Simulation summary

Within r²SCAN, a Ga atom (with a share of the trapped electrons; neighbours O at 1.89, 1.91 and 2.03 Å; nearest metal Ga at 2.44 Å; 2.77 Å from the defect) at interstitial H (charge -1; as a hydroxyl; nearest metals Ga at 2.2 Å, In at 2.6 Å, Ga at 2.8 Å, Ga at 2.8 Å and Ga at 3.1 Å) in amorphous In-Ga oxide (In:Ga = 1:5) (remark: a learned potential made the glass; metals trap two of the electrons, and in HSE06 such forms are almost never as stable as charge +1; includes a lasting rearrangement of the glass) is found to have a change in s-orbital occupation in the atomic sphere relative to the same atom in the defect-free structure of 0.11.
Within ωB97M-V/C-PCM//B3LYP-D4, the aqueous oxidation of the Si-H bond of Si(CH3)3-H (a cluster model of hydrogen-rich SiC or SiCO) by HO2⁻ (3 further explicit waters, etchant at 1 mol/L, a second alternative to the lowest path found, multistep oxidation) (remark: this method missed its lab check) is found to have a Gibbs energy of activation at 25 °C taken as the largest increase from the reactants or any preceding minimum of 111.9 kJ mol⁻¹.
Within PBEsol on HSE06 geometries, Mg(Al)–Mg(Al) in w-AlN (charge +1, spin 3/2, about C1 symmetry, nucleus: N with 3 Al at 1.90 to 1.93 Å and 1 Mg at 2.12 Å, 3.27 Å from the atom with the most spin) (remark: not a gapped ground state in this method) is found to have an isotropic ¹⁴N hfcc of 2.53 MHz, a dipolar hyperfine coupling T of ¹⁴N (A∥ = A_iso + 2T) of 5.55 MHz, a ¹⁴N nuclear quadrupole coupling constant of 2.45 MHz and a Voronoi spin population of the atom of 0.381 electrons.
Within ωB97M-V//ωB97X-D3(BJ), the gas-phase dissociation SnH2(NMe2)2⁺ → SnH2(NMe2) + NMe2⁺ (rearranged) (remark: not checked against measurements) is found to have an energy of dissociation at 0 K of 1.00 eV.
An O atom (bonded to 3 In and 1 Ga; 3.12 Å from the defect) at an O vacancy holding one H (charge -1; as H on metal; the missing O was bonded to 3 In and 1 Zn; nearest metals In at 1.8 Å, In at 2.1 Å, Zn at 2.2 Å, In at 2.3 Å and Ga at 3.2 Å) in amorphous oxide with a metal composition of In:Ga:Zn = 2:1:1 was studied in r²SCAN (remark: not checked against measurements; a learned potential made the glass; it may ionize in a larger cell; metals trap two of the electrons, and in HSE06 such forms are almost never as stable as charge +1; without the cell's charged background, about 0.2 eV higher per unit of positive charge; with the core hole its sign may differ), where its initial-state contribution to the O 1s binding energy shift from the average over O atoms in the defect-free film equals 0.05 eV and its initial-state ΔBE(O 1s) vs. the same atom without the defect equals -0.15 eV.
Within HSE, a C(O) center in HfO₂ (No. 29) (at the O site with 3 Hf neighbors (average distance 2.10 Å), spin moment 0 μB in the 0 charge state and 1 μB in the -1 charge state, with the -1 charge state in a metastable structure) is found to have a (-1/0) acceptor level above the valence band of 3.13 eV and a (-1/0) acceptor level below the conduction band of 2.96 eV.
RuOF₄(a) → RuOF₃(a) + F(a) on the Ru(0001) surface with a preadsorbed aluminum density of 13.8 atoms/nm² (lateral cell area: 1.02 nm²) was studied in harmonic transition-state theory on RPBE//rev-vdW-DF2 (remark: an adsorbed state may be short-lived; it may split as it lands; may be too fast, as any rise to the separated fragments isn't counted; further bonds break past the saddle), where its lg(k_fwd/s⁻¹) at 200 °C equals 10.1, its lg(k_fwd/s⁻¹) at 300 °C equals 10.5 and its lg(k_fwd/s⁻¹) at 400 °C equals 10.9.
Within r2SCAN-D4/SMD//B3LYP-D4, the aqueous cleavage of the Si-N bond of Si(OH)3-N(CH3)SiH3 (a cluster model of SiCN) by water (3 further explicit waters, in pure water, an alternative to the lowest path found, associative path) (remark: this method missed its lab check; ωB97M-V's Si-N barriers are far below those from measured etch rates) is found to have a Gibbs energy of activation at 25 °C taken as the largest increase from the reactants or any preceding minimum of 70.0 kJ mol⁻¹.